First-principles data

Formula; Space group; Case; Method; Result; experiment
CrPt7; I4/mmm, #139; +1.5% uniaxial deformation along [001]; r2SCAN; "cell length a 3.897 angstrom; lattice parameter c 15.96 angstrom; calculated density 19.43 g cm⁻³; mean NN distance 2.747 angstrom; shortest Cr–neighbor distance in the first coordination shell 2.743 angstrom; d_max from Cr to its first coordination shell 2.756 angstrom"; -
ordered HgS0.2Te0.8; Imm2, #44; -; r2SCAN; "cell length a 4.571 angstrom; lattice constant b 22.86 angstrom; lattice parameter c 6.411 angstrom; calculated density 7.661 g cm⁻³; mean NN distance 2.727 angstrom; shortest Hg–neighbor distance in the first coordination shell 2.584 angstrom"; -
Co5Si; Cmmm, #65; antiferromagnetic order between adjacent (100) planes; PBEsol; "cell length a 3.418 angstrom; lattice constant b 10.24 angstrom; lattice parameter c 3.431 angstrom; calculated density 8.924 g cm⁻³; mean NN distance 2.404 angstrom"; -
high-temperature V3O5; C2/c; -; r2SCAN; "cell length a 10.05 angstrom; lattice constant b 4.981 angstrom; lattice parameter c 7.015 angstrom; calculated density 4.758 g cm⁻³; mean NN distance 1.904 angstrom; angle between the a and c axes of the conventional cell 112.2 °"; V3O5 (Magnéli phase, P2/c): density = 4.76 g/cm³
Hg3SiS2F6; P-3m1, #164; -; HSE06+D3; "cell length a 7.352 angstrom; lattice parameter c 4.635 angstrom; calculated density 6.185 g cm⁻³; mean NN distance 1.972 angstrom"; Hg3SiS2F6 (α, orthorhombic): density = 6.607 g/cm³ (calculated from lattice parameters, X-ray)
PtCoCu6; P4/mmm, #123; +2.4% isotropic strain within the (001) plane; PBEsol; "cell length a 3.722 angstrom; lattice parameter c 6.849 angstrom; calculated density 11.12 g cm⁻³; mean NN distance 2.503 angstrom; shortest Cu–neighbor distance in the first coordination shell 2.477 angstrom; d_max from Cu to its first coordination shell 2.632 angstrom"; -
Te3As4; R-3m; +3% uniaxial strain along [0001]; r2SCAN+D3(BJ); "cell length a 3.946 angstrom; lattice parameter c 81.86 angstrom; calculated density 6.160 g cm⁻³; mean NN distance 2.762 angstrom; shortest As–neighbor distance in the first coordination shell 2.589 angstrom; d_max from As to its first coordination shell 2.963 angstrom"; -
AlGaIn6N6As2; Cm; -; r2SCAN; "cell length a 11.77 angstrom; lattice constant b 7.088 angstrom; lattice parameter c 8.524 angstrom; calculated density 6.281 g cm⁻³; mean NN distance 2.115 angstrom; angle between the a and c axes of the conventional cell 130.7 °"; -